{"formula": "CaHfCu4Al2", "sg": "P-6m2", "case": "Mo substituting for Hf, 1 in 4", "xc": "r2SCAN meta-GGA", "lattice constant a [Å]": 4.218, "lattice constant c [Å]": 8.438, "mean distance from the doped site to its 14 nearest neighbours [Å]": 2.800, "change in volume per atom [%]": -1.395}
{"formula": "monoclinic Ga2SSeTe", "sg": "Cc", "case": "Br incorporated on the Se sublattice (BrSe), 1 out of 6", "xc": "r2SCAN meta-GGA", "lattice constant a [Å]": 12.06, "lattice constant b [Å]": 6.910, "lattice constant c [Å]": 7.774, "mean distance from the doped site to its 3 nearest neighbours [Å]": 2.660, "change in volume per atom [%]": 1.639}
{"formula": "Ti2MoGe2Si4", "sg": "C222", "xc": "r2SCAN meta-GGA", "lattice constant a [Å]": 4.755, "lattice constant b [Å]": 8.270, "lattice constant c [Å]": 6.544}
{"formula": "CaRuPtSi2", "sg": "I-4m2", "case": "Ge substituting for Si, 1 in 10", "xc": "r2SCAN meta-GGA", "lattice constant a [Å]": 4.103, "lattice constant c [Å]": 10.08, "mean distance from the doped site to its 5 nearest neighbours [Å]": 2.489, "change in volume per atom [%]": 0.731}
{"formula": "V4Au2CN", "sg": "P-3m1", "xc": "r2SCAN meta-GGA", "lattice constant a [Å]": 2.934, "lattice constant c [Å]": 13.17}
{"formula": "tetragonal Fr2SnI4", "sg": "I4/mmm", "xc": "HSE06 hybrid DFT", "lattice constant a [Å]": 6.252, "lattice constant c [Å]": 19.63, "density [g/cm³]": 4.642, "mean distance to the nearest neighbour [Å]": 3.364, "shortest distance between two atoms [Å]": 3.126}
{"formula": "beta-bismuth orthotantalate", "case": "Ni incorporated on the Bi sublattice (NiBi) (site 2 of 2), 25% Ni doping", "xc": "HSE06 hybrid DFT", "lattice constant a [Å]": 5.527, "lattice constant b [Å]": 7.689, "lattice constant c [Å]": 7.848, "mean distance from the doped site to its 7 nearest neighbours [Å]": 2.322, "change in volume per atom [%]": -0.442}
{"formula": "monoclinic In3P2As", "sg": "C2", "xc": "HSE06 hybrid DFT", "lattice constant a [Å]": 13.35, "lattice constant b [Å]": 5.965, "lattice constant c [Å]": 8.446, "density [g/cm³]": 5.011, "mean distance to the nearest neighbour [Å]": 2.570, "β of the conventional cell [°]": 108.5}
{"formula": "orthorhombic Pb3O4 (trilead tetraoxide)", "sg": "Pbam", "xc": "r2SCAN meta-GGA", "lattice constant a [Å]": 6.908, "lattice constant b [Å]": 9.963, "lattice constant c [Å]": 3.455, "density [g/cm³]": 9.574, "mean distance to the nearest neighbour [Å]": 2.234, "mean distance from Pb to its 6 nearest neighbours [Å]": 2.474, "observed": "Pb3O4 (minium, P42/mbc): density = 8.926 g/cm³ (298 K, X-ray density)"}
{"formula": "SrMg4Y3", "sg": "P4/mmm", "case": "Ag substituting for Mg, 1 in 16", "xc": "r2SCAN meta-GGA", "lattice constant a [Å]": 5.505, "lattice constant c [Å]": 7.736, "mean distance from the doped site to its 14 nearest neighbours [Å]": 3.566, "change in volume per atom [%]": -1.164}
{"formula": "rhombohedral ordered Cd0.75Zn0.25S", "sg": "R3m", "xc": "r2SCAN meta-GGA", "lattice constant a [Å]": 4.059, "lattice constant c [Å]": 40.17}
{"formula": "RbI3", "sg": "Pnma", "case": "Cs substituting for Rb, 1 in 8", "xc": "r2SCAN meta-GGA", "lattice constant a [Å]": 10.95, "lattice constant b [Å]": 6.770, "lattice constant c [Å]": 9.989, "mean distance from the doped site to its 10 nearest neighbours [Å]": 4.008, "change in volume per atom [%]": 1.138}